DFT results

Compound  Space group  System  Method  Remark  Result
surface reaction CH3N(CH2)CH3_ads → CH3N(CH)CH3_ads + H_ads on RhAl(110), Al/Rh termination  -  -  RPBE//rev-vdW-DF2  -  activation barrier from the adsorbed reactant 0.74 eV
CoSi2  -  open [11-2] step on the (111) surface, fluorite structure, unreconstructed, full Si-Co-Si trilayer termination, single-layer step on vicinal (153), terrace width 5.6 Å, most stable edge in PBEsol at midpoint chemical potentials, lowest-coordinated edge atom 5-fold Si, 1 excess Si per period relative to bulk and terraces  r2SCAN+rVV10 on rescaled PBEsol geometries  this method missed its lab check  step formation energy per period (chemical potentials midway between the pure elements' limits) 1442 meV; step formation energy per length (chemical potentials midway between the pure elements' limits) 221.9 meV/Å; step formation energy per period (Co-rich, at pure Co's chemical potential) 1767 meV; step formation energy per period (Si-rich, at pure Si's chemical potential) 1118 meV
amorphous In-Ga-Zn-O (In:Ga:Zn = 1:3:2)  -  H atom (of a hydroxyl; nearest O at 0.981 and 1.69 Å; its O has Zn at 1.91 Å (which has 5 O), In at 2.10 Å (5 O)) at interstitial H (charge -1; as a hydroxyl; nearest metals Zn at 2.4 Å, In at 2.7 Å, Ga at 2.7 Å, Zn at 2.7 Å and In at 2.8 Å)  HSE06 on r2SCAN geometries  such values missed their lab check, which had only other elements; a learned potential made the glass; metals trap two of the electrons, and in HSE06 such forms are almost never as stable as charge +1; includes a lasting rearrangement of the glass  quadrupole coupling C_Q of ²H 0.236 MHz; field-gradient asymmetry η 0.07
clean Ru(0001)  -  reaction [C4H7O]* + Ru(PhEt)(Et-chd) → [C4H7O]Ru(PhEt)* + Et-chd (Ru(PhEt)(Et-chd) = (1-ethyl-1,4-cyclohexadiene)(ethylbenzene)ruthenium) at a full inhibitor layer of butanal (bound by butanal → C4H7O* + ½ H2; 3.8 per nm²), 1.57 nm² surface unit cell  r2SCAN+rVV10  not checked against measurements  reaction energy (from the separated reactants to the separated products) 0.96 eV
silicon nitride wet-etch step in which water, aided by H3PO4, cleaves the Si–N bond of Si(OH)2-NH in the ring cluster model Si(OH)2NH(SiH2NH)2 in aqueous solution  -  3 additional explicit H₂O, etchant at 1 mol L⁻¹, associative reaction path  PBE0-D3(BJ)/SMD//B3LYP-D4  this method missed its lab check; the change with temperature is unreliable; ωB97M-V's Si-N barriers are far below those from measured etch rates  log10 of the Eyring rate per bond in s⁻¹ (80 °C, 1 mol/L of etchant) 5.1; log10 of the Eyring rate per bond in s⁻¹ (160 °C, 1 mol/L of etchant) 4.7
(Al, F)-codoped Pbcn HfO2 with 3.12% of the cations replaced by Al and 1.56% of the anions by F  -  zero pressure, one Hf31AlO63F SQS  r2SCAN+rVV10  -  effective coordination number of Al 5.7; mean bond length of Al 1.931 Å; effective coordination number of Hf 5.8; mean bond length of Hf 2.079 Å; effective coordination number of O 2.9; mean bond length of O 2.072 Å
N vacancy near the interface of SiO2 on Si3N4  -  distance to interface 2 = 0.3 Å, in a-Si3N4, Si coordination number 3  DFT-HSE06  one site in one model; a metastable level; this method missed its lab check; includes rebonding  vertical level above valence band of amorphous Si3N4 (charge 0 to +1) 0.32 eV; relaxation energy after the vertical transition (charge 0 to +1) 3.00 eV; mass-weighted displacement ΔQ between the charge states (+1/0) 7.0 amu^½ Å
amorphous InGaZnO4  -  O atom (neighbours Zn at 1.89 Å (which has 4 O), Zn at 1.90 Å (4 O), In at 2.08 Å (5 O); 3.85 Å from the defect) at an O vacancy holding one H (charge -1; as H on metal; the missing O was bonded to 3 In and 1 Ga; nearest metals Ga at 2.0 Å, Ga at 2.2 Å, In at 2.3 Å, In at 2.3 Å and In at 2.9 Å)  HSE06 on r2SCAN geometries  such values missed their lab check; a learned potential made the glass; metals trap two of the electrons, and in HSE06 such forms are almost never as stable as charge +1; includes a lasting rearrangement of the glass  quadrupole coupling C_Q of ¹⁷O 5.77 MHz; field-gradient asymmetry η 0.38
gas-phase DEA reaction BHFCl + e⁻ → BHF⁻ + Cl  -  -  CCSD(T)//ωB97X-D3(BJ)  not checked against measurements  thermochemical threshold energy at 0 K 4.95 eV
HfO2  Pca21  Ta on Hf's site, net spin 1 μB at charge 0 and 2 μB at charge -1  HISS  such values missed their lab check  relaxation energy (charge 0, from the geometry of charge -1) 0.97 eV; Huang Rhys factor (charge 0, from the geometry of charge -1) 16; effective phonon energy (charge 0, along the 0/-1 configuration coordinate) 53 meV; relaxation energy (charge -1, from the geometry of charge 0) 0.92 eV; Huang Rhys factor (charge -1, from the geometry of charge 0) 16; effective phonon energy (charge -1, along the 0/-1 configuration coordinate) 51 meV
amorphous In-Ga-Zn-O (In:Ga:Zn = 4:2:3)  -  O atom (bonded to 1 In, 1 Ga and 1 Zn; 2.92 Å from the defect) at an O vacancy holding one H (charge -1; as H on metal; the missing O was bonded to 1 In, 1 Ga and 2 Zn; nearest metals Ga at 1.7 Å, Zn at 2.1 Å, In at 2.5 Å, Zn at 2.9 Å and Zn at 3.5 Å)  DFT-r2SCAN  not checked against measurements; a learned potential made the glass; it may ionize in a larger cell; metals trap two of the electrons, and in HSE06 such forms are almost never as stable as charge +1; without the cell's charged background, about 0.2 eV higher per unit of positive charge; with the core hole its sign may differ  initial-state O 1s binding-energy shift (relative to its element's mean in the defect-free film) 0.05 eV; initial-state O 1s binding-energy shift (relative to the same atom without the defect) -0.22 eV
β-Si3N4 (0001) with surface densities of 6.0 nm⁻² for NH2 and 6.0 nm⁻² for NH  -  C atom (in C7H9Ru; bonded to 3 C and Ru) of the adsorbed product of the step N-H* + Ru(EtCp)2 → N-Ru(EtCp)* + EtCpH, at a coverage of 0.67/nm²  r2SCAN+rVV10  the product may have lower forms  shortest bond length C-C 1.43 Å; longest bond length C-C 1.50 Å; bond length C-Ru 2.10 Å; height above the adsorbate-free surface's top heavy atom 3.1 Å
bare noncrystalline Al2O3  -  full inhibitor layer of aniline (bound by aniline → C6H6N* + H*), 1.11 nm² surface unit cell, packing density 2.7 molecules/nm²  r2SCAN+rVV10  one patch of a glass that a learned potential made  mean length of the N-Al bonds to the surface 1.94 Å; mean Bader charge of a molecule's largest adsorbed fragment -0.81 e; change in the cell's dipole moment from the uninhibited surface (positive if its positive end points outward) 0.76 e Å
amorphous In-Ga-Zn-O (In:Ga:Zn = 2:2:1)  -  Ga atom (with a share of the trapped electrons; neighbours O at 1.83, 1.92 and 1.93 Å; nearest metal In at 2.58 Å; 2.47 Å from the defect) at interstitial H (charge -1; as a hydroxyl; nearest metals Zn at 2.4 Å, Ga at 2.5 Å, In at 2.5 Å, In at 3.0 Å and Ga at 3.2 Å)  HSE06 ΔSCF on r2SCAN geometries  not checked against measurements; a learned potential made the glass; it may ionize in a larger cell; metals trap two of the electrons, and in HSE06 such forms are almost never as stable as charge +1; without the cell's charged background, about 0.2 eV higher per unit of positive charge  core-level Ga 2p binding-energy shift (relative to its element's mean in the defect-free film) -0.73 eV
amorphous In-Ga oxide (In:Ga = 3:1)  -  O atom (bonded to 1 In and 2 Ga at 1.82 to 2.25 Å), defect-free, quenched sample 2  HSE06 on r2SCAN geometries  such values missed their lab check; a learned potential made the glass  quadrupole coupling C_Q of ¹⁷O 5.50 MHz
alpha-GaN  -  Cd-for-Ga substitution, lowest formation energy configuration for each q  DFT-HSE06  not checked against measurements  relaxation volume (charge 0) 8.7 Å³; slope of the formation energy with tensile biaxial strain in the (001) plane (charge 0) -142 meV/%; slope of the formation energy with tensile strain under uniaxial stress along [100] (charge 0, minimum over orientations) -77 meV/%; slope of the formation energy with tensile strain under uniaxial stress along [100] (charge 0, maximum over orientations) -34 meV/%